First-principles data

PBEsol on HSE06 geometries run on silicon (Si), interstitial yttrium atom, charge +2, spin 1/2, about C3v symmetry, nucleus: Si with 4 Si at 2.34 to 2.36 Å, 4.58 Å from the atom with the most spin, mean of 3 alike finished: net spin within the atom's Voronoi cell = 0.006 electrons